Cd5S4Se in I-4 by PBEsol (remark: doubtful) => average electronic part of the relative permittivity 6.743, average lattice thermal conductivity at 300 K 9.854 W/m-K, κ$_{lat}$ ⊥ c at 300 K 10.32 W/m-K, c-axis lattice thermal conductivity at 300 K 8.913 W/m-K, κ$_{l}$,avg (300 K, no isotope scattering) 10.12 W/m-K, n$_{avg}$ (long-wavelength limit, mean over directions) 2.597
Ga$_{4}$SrBaO$_{8}$ in P$\bar{3}$1m by r2SCAN => average electronic part of the relative permittivity 3.262, n$_{avg}$ (long-wavelength limit, mean over directions) 1.806, optical birefringence (extraordinary minus ordinary) -0.060
InCaI$_{3}$ in Cmcm by r2SCAN => average electronic part of the relative permittivity 4.581, n$_{avg}$ (long-wavelength limit, mean over directions) 2.140
PbInScBr$_{6}$ in P312 by PBEsol => average electronic part of the relative permittivity 4.773, n$_{avg}$ (long-wavelength limit, mean over directions) 2.185
SnMgN$_{2}$ in I$\bar{4}$2d by PBEsol (remark: doubtful) => average electronic part of the relative permittivity 6.412, n$_{avg}$ (long-wavelength limit, mean over directions) 2.532
GaCd$_{2}$NaS$_{4}$ in I$\bar{4}$2m by N12 => average electronic part of the relative permittivity 4.993, n$_{avg}$ (long-wavelength limit, mean over directions) 2.235, optical birefringence (extraordinary minus ordinary) -0.018
AgCd2AlTe4 in I-42m, at 3 GPa by r2SCAN+D3(BJ)-ATM => average electronic part of the relative permittivity 7.512, n$_{avg}$ (long-wavelength limit, mean over directions) 2.741
AuGaSnS4 in I-4, on the lattice of AgGaSnS4 by PBEsol (remark: doubtful) => average electronic part of the relative permittivity 9.165, n$_{avg}$ (long-wavelength limit, mean over directions) 3.027
CdSb$_{2}$ in P4$_{3}$2$_{1}$2 by PBEsol (remark: doubtful: the k-mesh, or the interpolation on it, may be too coarse) => average electronic part of the relative permittivity 14.76
HgPb2I4 in C2/m by PBEsol => average electronic part of the relative permittivity 5.358, n$_{avg}$ (long-wavelength limit, mean over directions) 2.315
Na$_{3}$AsS$_{4}$ in Pmn2$_{1}$ by r2SCAN => average electronic part of the relative permittivity 3.259, n$_{avg}$ (long-wavelength limit, mean over directions) 1.805
ZrGe2O6 in P-31m, +4.5% shear strain between [11-20] and [0001] by LDA => average electronic part of the relative permittivity 4.613, n$_{avg}$ (long-wavelength limit, mean over directions) 2.148
Cs2MgH4 in I4/mmm, +2.4% biaxial strain in the (100) plane by AM05 => average electronic part of the relative permittivity 3.643, n$_{avg}$ (long-wavelength limit, mean over directions) 1.909
AlGa$_{2}$In$_{2}$N$_{5}$ in Imm2 by PBEsol (remark: doubtful) => average electronic part of the relative permittivity 6.940, average lattice thermal conductivity at 300 K 45.13 W/m-K, κ$_{l}$,avg (300 K, no isotope scattering) 46.34 W/m-K, n$_{avg}$ (long-wavelength limit, mean over directions) 2.634
CdPb$_{4}$Te$_{5}$ in R$\bar{3}$m by PBEsol (remark: doubtful) => average electronic part of the relative permittivity 28.81, average lattice thermal conductivity at 300 K 1.163 W/m-K, κ$_{lat}$ ⊥ c at 300 K 1.106 W/m-K, c-axis lattice thermal conductivity at 300 K 1.278 W/m-K, κ$_{l}$,avg (300 K, no isotope scattering) 1.165 W/m-K, n$_{avg}$ (long-wavelength limit, mean over directions) 5.367
ordered MgSb$_{1.5}$As$_{0.5}$ in C2 by PBEsol (remark: doubtful) => average electronic part of the relative permittivity 18.14, n$_{avg}$ (long-wavelength limit, mean over directions) 4.259
AgMgCl$_{3}$ in P$\bar{3}$1m by r2SCAN+D4 => average electronic part of the relative permittivity 3.216, n$_{avg}$ (long-wavelength limit, mean over directions) 1.793, optical birefringence (extraordinary minus ordinary) -0.065
ZnCdN12 in P1 by r2SCAN+D3(BJ)-ATM => average electronic part of the relative permittivity 2.931, n$_{avg}$ (long-wavelength limit, mean over directions) 1.712
AuK$_{3}$SeS in R3c by r2SCAN => average electronic part of the relative permittivity 3.432, n$_{avg}$ (long-wavelength limit, mean over directions) 1.853, optical birefringence (extraordinary minus ordinary) 0.342
Au$_{2}$KCs$_{3}$P$_{2}$ in Pm, fixed Cs$_{3}$KAg$_{2}$P$_{2}$ cell by r2SCAN (remark: doubtful) => average electronic part of the relative permittivity 6.408, n$_{avg}$ (long-wavelength limit, mean over directions) 2.531
polar orthorhombic HfO$_{2}$ in Pca2$_{1}$ by r2SCAN+D3(BJ)-ATM => average electronic part of the relative permittivity 4.700, n$_{avg}$ (long-wavelength limit, mean over directions) 2.168; vs observed: HfO2 (phase not stated): electronic permittivity = 4 (from refractive index squared), refractive index = 1.95 (infrared)
CuYS$_{2}$ in P2/m by PBEsol (remark: doubtful) => average electronic part of the relative permittivity 8.952, average lattice thermal conductivity at 300 K 3.796 W/m-K, κ$_{l}$,avg (300 K, no isotope scattering) 3.810 W/m-K, n$_{avg}$ (long-wavelength limit, mean over directions) 2.992
CuGaC4P4 in P-43m by r2SCAN => average electronic part of the relative permittivity 3.452, n$_{avg}$ (long-wavelength limit, mean over directions) 1.858, optical birefringence (extraordinary minus ordinary) 0.000
Ca4ZnCdAs4 in Cm by AK13 => average electronic part of the relative permittivity 8.203, n$_{avg}$ (long-wavelength limit, mean over directions) 2.864